Calculated properties

Task: estimate the r2SCAN result for an O atom (neighbours Ga at 1.86 Å (which has 4 O), Ga at 2.10 Å (4 O), In at 2.16 Å (6 O), In at 2.23 Å (6 O); 2.35 Å from the defect) at interstitial H (charge -1; as H on metal; nearest metals Ga at 1.7 Å, Ga at 1.8 Å, Ga at 2.5 Å, In at 2.8 Å and Ga at 3.2 Å) in amorphous InGaZnO4 (cooled at 270 K/ps) (remark: not checked against measurements; a learned potential made the glass; usually not the lowest form at this charge; includes a lasting rearrangement of the glass; without the cell's charged background, about 0.2 eV higher per unit of positive charge; with the core hole its sign may differ).
Answer: initial-state chemical shift of the O 1s binding energy from its mean in the defect-free film 0.56 eV and initial-state chemical shift of the O 1s XPS binding energy from the same atom's defect-free value 0.74 eV

Task: estimate the r2SCAN result for an O atom (bonded to 3 In and 1 Ga; 2.87 Å from the defect) at an O vacancy holding one H (charge +1; as H on metal; the missing O was bonded to 2 In and 1 Ga; nearest metals Ga at 2.0 Å, In at 2.4 Å, In at 2.7 Å, In at 3.1 Å and In at 3.3 Å) in a-In–Ga–Zn–O with cation ratio In:Ga:Zn = 10:1:1 (remark: not checked against measurements; a learned potential made the glass; without the cell's charged background, about 0.2 eV higher per unit of positive charge; with the core hole its sign may differ).
Answer: initial-state chemical shift of the O 1s binding energy from its mean in the defect-free film 0.23 eV and initial-state chemical shift of the O 1s XPS binding energy from the same atom's defect-free value 0.17 eV

Task: estimate the r2SCAN result for an O atom (bonded to 2 In and 2 Zn; to 2 In and 3 Zn without the defect; 2.84 Å from the defect) at interstitial H (charge -1; as a hydroxyl; nearest metals Zn at 2.3 Å, Zn at 2.4 Å, In at 2.7 Å, Zn at 2.7 Å and Zn at 2.8 Å) in amorphous In-Zn oxide (In:Zn = 1:3) (remark: not checked against measurements; a learned potential made the glass; it may ionize in a larger cell; metals trap two of the electrons, and in HSE06 such forms are almost never as stable as charge +1; without the cell's charged background, about 0.2 eV higher per unit of positive charge; with the core hole its sign may differ).
Answer: initial-state chemical shift of the O 1s binding energy from its mean in the defect-free film -0.09 eV and initial-state chemical shift of the O 1s XPS binding energy from the same atom's defect-free value -0.34 eV

Task: estimate the r2SCAN result for an O atom (bonded to 1 In, 1 Ga and 1 Zn; 2.84 Å from the defect) at an O vacancy holding one H (charge +1; as H on metal; the missing O was bonded to 2 Ga and 1 Zn; nearest metals Zn at 1.9 Å, Ga at 1.9 Å, Ga at 1.9 Å, Ga at 3.2 Å and Ga at 3.4 Å) in a-In–Ga–Zn–O with cation ratio In:Ga:Zn = 1:1:4 (remark: not checked against measurements; a learned potential made the glass; without the cell's charged background, about 0.2 eV higher per unit of positive charge; with the core hole its sign may differ).
Answer: initial-state chemical shift of the O 1s binding energy from its mean in the defect-free film 0.31 eV and initial-state chemical shift of the O 1s XPS binding energy from the same atom's defect-free value 0.34 eV

Q: What does r2SCAN give for an O atom (bonded to 3 Ga; 2.70 Å from the defect) at interstitial H (charge -1; as H on metal; nearest metals Ga at 1.6 Å, Ga at 1.9 Å, Ga at 2.8 Å, Ga at 2.9 Å and Ga at 2.9 Å) in amorphous Ga2O3 (remark: not checked against measurements; a learned potential made the glass; usually not the lowest form at this charge; without the cell's charged background, about 0.2 eV higher per unit of positive charge; with the core hole its sign may differ)?
A: The initial-state chemical shift of the O 1s binding energy from its mean in the defect-free film is 0.03 eV and the initial-state chemical shift of the O 1s XPS binding energy from the same atom's defect-free value is -0.16 eV.

Task: estimate the r2SCAN result for an O atom (neighbours Ga at 1.87 Å (which has 4 O), Zn at 2.00 Å (5 O), Zn at 2.00 Å (3 O), Ga at 2.33 Å (5 O); H at 2.22 Å; 2.22 Å from the defect) at an O vacancy holding one H (charge -1; as H on metal; the missing O was bonded to 2 Ga and 1 Zn; nearest metals Ga at 1.3 Å, Ga at 2.0 Å, Zn at 2.1 Å, Ga at 3.1 Å and Ga at 3.3 Å) in a-GaZnO (Ga:Zn = 2:1) (remark: not checked against measurements; a learned potential made the glass; metals trap two of the electrons, and in HSE06 such forms are almost never as stable as charge +1; without the cell's charged background, about 0.2 eV higher per unit of positive charge; with the core hole its sign may differ).
Answer: initial-state chemical shift of the O 1s binding energy from its mean in the defect-free film -0.15 eV and initial-state chemical shift of the O 1s XPS binding energy from the same atom's defect-free value -0.57 eV

Task: estimate the r2SCAN result for an O atom (bonded to 1 In, 2 Ga and 1 Zn; 3.87 Å from the defect) at an O vacancy holding one H (charge -1; as H on metal; the missing O was bonded to 3 Ga; nearest metals Ga at 1.4 Å, Zn at 2.0 Å, Ga at 2.3 Å, Zn at 3.0 Å and Ga at 3.2 Å) in a-In–Ga–Zn–O with cation ratio In:Ga:Zn = 1:2:1 (remark: not checked against measurements; a learned potential made the glass; metals trap two of the electrons, and in HSE06 such forms are almost never as stable as charge +1; without the cell's charged background, about 0.2 eV higher per unit of positive charge; with the core hole its sign may differ).
Answer: initial-state chemical shift of the O 1s binding energy from its mean in the defect-free film -0.19 eV and initial-state chemical shift of the O 1s XPS binding energy from the same atom's defect-free value 0.04 eV

Q: What does r2SCAN give for an O atom (neighbours Ga at 1.82 Å (which has 4 O), In at 2.11 Å (6 O), In at 2.14 Å (5 O); 3.94 Å from the defect) at interstitial H (charge -1; as H on metal; nearest metals In at 1.8 Å, Ga at 2.3 Å, Ga at 2.9 Å, In at 3.0 Å and Ga at 3.2 Å) in a-InGaO (In:Ga = 1:1) (remark: not checked against measurements; a learned potential made the glass; usually not the lowest form at this charge; without the cell's charged background, about 0.2 eV higher per unit of positive charge; with the core hole its sign may differ)?
A: The initial-state chemical shift of the O 1s binding energy from its mean in the defect-free film is -0.32 eV and the initial-state chemical shift of the O 1s XPS binding energy from the same atom's defect-free value is -0.49 eV.